{"compound": "Mg3RuSc2", "space_group": "P4/mmm, tetragonal", "method": "MACE-MPA-0 (machine-learned potential)", "E_f [eV/atom]": -0.3}